Calculated properties

r²SCAN+rVV10 run on one Sb atom on free-standing monolayer h-BN with a single B vacancy, where it lands (remark: this method missed its lab check) finished: normal distance to the central plane of the 2D layer = 1.44 angstrom
r²SCAN+rVV10 run on individual Ru atom on the (110) surface of Ag (remark: this method missed its lab check on metal adatoms; one such structure, met by chance) finished: adsorption energy relative to the gas-phase atom after incorporation into or restructuring of the surface = -3.810 eV
r²SCAN-D4//ωB97X-D3(BJ) run on the gas-phase dissociative ionization e⁻ + CHF2Br → CF2Br + H⁺ + 2 e⁻ finished: reaction threshold energy from thermochemistry at 0 K = 17.63 eV
r²SCAN run on Br-doped ZnO (P63mc, 2.78% of O sites substituted, 1.2×10²¹ cm⁻³), regular array of uncharged dopant atoms, r2SCAN-optimized cell of the undoped host, site point group 3m (remark: not checked against measurements) finished: avg. NN bond length at the Br atom = 2.453 angstrom, distance from Br to its closest neighboring atom = 2.438 angstrom, longest first-neighbour distance around the bromine atom = 2.499 angstrom, Br off-center displacement = 0.08 angstrom, average first-shell distance around the replaced atom in the undoped lattice = 1.973 angstrom
r²SCAN-D4//ωB97X-D3(BJ) run on the gas-phase dissociation Ru(acac)2(CO) → Ru(acac)(CO) + acac, acac: acetylacetonato (remark: not checked against measurements) finished: BDE at 0 K = 3.87 eV
PBEsol run on fcc copper, Zr–vacancy pair moving on the Cu sublattice, path: the lowest for long-range travel finished: migration barrier = 0.86 eV
harmonic transition-state theory on optB88-vdW//rev-vdW-DF2 run on reaction Al(CH₃)₃Br* + ScBr₂* → Al(CH₃)₂Br* + Sc(CH₃)Br₂* on the Al/Sc-terminated Al₃Sc(111) surface (remark: the same calculation in rev-vdW-DF2 missed its lab check on barriers; an adsorbate has partly split; the saddle is only one stage's, and another may be higher; DFT didn't follow the whole path) finished: log10 of the site-normalized forward rate constant in s⁻¹ at unit coverages, 200 °C = 10.7, log10 of the site-normalized forward rate constant in s⁻¹ at unit coverages, 300 °C = 11.0, log10 of the site-normalized forward rate constant in s⁻¹ at unit coverages, 400 °C = 11.2
r²SCAN run on m-hafnium(IV) oxide, Mo_Hf center, overall spin moment 2 μB when the defect charge is 0, 3 μB when it is -1 (remark: the host also self-traps holes; such barriers missed their lab check, and real ones can be far lower) finished: Marcus barrier for hole capture in charge state -1 = 0.82 eV
r²SCAN-D4/SMD//B3LYP-D4 run on Si-Si cleavage step of a-Si etching by aqueous OH⁻ (modeled at SiH₂-SiH₂ in the ring cluster SiH₂(SiH₂)₅), 3 additional explicit H₂O, etchant at 1 mol L⁻¹, associative reaction path (remark: this method missed its lab check) finished: Gibbs free energy change from the separated reactants to the product complex at 25 °C = -52.8 kJ/mol
PBEsol ΔSCF on r²SCAN+rVV10 geometries run on Si-terminated bare CoSi₂(111) surface (outermost trilayer Si-Co-Si), C atom (bonded to 3 H and Si; one of 3 alike) of intact adsorbed SiMe3(NMe2), surface coverage 0.91 nm⁻² (remark: its lab check passed, but had no case like this; the hole is probably overscreened in this small cell) finished: C 1s core-electron binding energy (CEBE) from E_F on a scale anchored to one measured line = 284.40 eV
r²SCAN+rVV10 run on freestanding ZrO₂ membrane with (101) faces and 5 cation layers, derived from the tetragonal P42/nmc polymorph, reference cell for hkl: 3.6 × 3.6 × 5.2 Å, adsorbate loading per face: 1 H₂O per 45 Å² (remark: the same calculation in HSE06 missed its lab check; sensitive to the arrangement of H; the k-mesh can miss a band edge) finished: mean bulk-based ionization potential (IP) of the top and bottom surfaces = 7.21 eV
RPBE//r²SCAN+rVV10 run on Si(111) with every top Si atom bearing a single H, etch step Cl2(g) → Cl (on a further Si) + Cl (on a further Si), with the surface's Si-Si and Si-Si and Si-H parted (the first reaction of Cl2 near the Si-Si back bond of (*Si)2SiCl2; once the site has reacted with 1 HCl), lateral cell area of 1.15 nm² (remark: not checked against measurements) finished: reactant adsorption energy before reaction (negative means binding) = 0.21 eV, ΔE from the separated reactants to the product = -0.25 eV
r²SCAN ΔSCF on r²SCAN+rVV10 geometries run on hydroxylated α-cristobalite SiO₂(101) (single silanols, 4.9 OH/nm²), N atom (in a molecule with no bond to the surface; bonded to 3 C; accepting an H bond from O) of intact adsorbed NMe3, surface coverage 0.61 nm⁻² (remark: its lab check passed, but had no case like this) finished: N 1s XPS peak position on a binding-energy scale zeroed at the adsorbate-free surface's vacuum level and calibrated with one measured line = 405.62 eV
ωB97X-D3(BJ) run on the transition state of the gas-phase abstraction AlH(CH3)2 + H → Al(CH3)2 + H2, doublet path finished: imaginary frequency magnitude = 440 cm⁻¹, d(Al–H) of the additional bond between the reactants = 1.71 angstrom, Al-H MBO (additional reactant–reactant bond) = 0.55, Hirshfeld fragment charge (first reactant) = 0.01 e, excess of spin-up over spin-down electrons on the first reactant's atoms = 0.83
LDA on r²SCAN+rVV10 geometries run on Sc_Al–O_N complex at the 180° domain wall lying in the (21-30) plane of wurtzite AlN, IDB* wall with one kink per 2.5 unit cells, moving by kink propagation, q = +1, defect sites (0.333, 0.667, 0) and (0.333, 0.667, 0.5) in the non-polar parent cell, wall area per defect 82 Å² (remark: not checked against measurements; uncorrected for its images' field, which can attract the wall) finished: easier-direction activation barrier for a domain-wall step across the defect = 0.563 eV, harder-direction activation barrier for a domain-wall step across the defect = 0.708 eV, overall DW propagation barrier across the defect site (easier direction) = 1.166 eV, overall barrier to wall passage through the defect, higher-barrier direction = 1.470 eV
harmonic transition-state theory on optB88-vdW//rev-vdW-DF2 run on surface reaction CH₃C(C)CH₂* + O* ⟶ CH₃C(C)CH* + OH* on the W(110) slab (remark: the same calculation in rev-vdW-DF2 missed its lab check on barriers) finished: log10 of the site-normalized forward rate constant in s⁻¹ at unit coverages, 200 °C = 0.4, log10 of the site-normalized forward rate constant in s⁻¹ at unit coverages, 300 °C = 2.6, log10 of the site-normalized forward rate constant in s⁻¹ at unit coverages, 400 °C = 4.2, lg(k_rev/s⁻¹) at 300 °C, site-normalised, unit coverages = 8.6